First-principles data

gaseous B(CH2tBu)Cl2, name: dichloro(neopentyl)borane | r2SCAN-D4//ωB97X-D3(BJ) (remark: this method's mean absolute error is over its lab check's limit) | IP_vert: 10.00 eV
AlH2(N(CH3)3) adsorbed on Al/Rh-terminated RhAl(110) | rev-vdW-DF2 | nearest surface Rh distance from adsorbate Al: 2.47 Å | shortest bond from adsorbate Al to surface Al: 2.88 Å | nearest surface Rh distance from adsorbate H: 1.66 Å | aluminum–nitrogen bond length in the adsorbate: 2.09 Å | d_max(C-N) within the adsorbate: 1.49 Å | d_max(Al-H) within the adsorbate: 1.96 Å
removal of one oxygen atom from an isolated CF3OO molecule to leave CF3O, parent molecule: trifluoromethylperoxyl radical | r2SCAN-D4//ωB97X-D3(BJ) (remark: not checked against measurements) | ΔE_diss(0 K): 2.68 eV
SiI2N(C(CH3)(NCH3))(CH3)* → Me-amd* + SiI2* on the Co/Si-terminated CoSi(100) surface, Me-amd: N,N'-dimethylacetamidinate | rev-vdW-DF2 (remark: not checked against measurements) | ΔrE for separately adsorbed species: -0.86 eV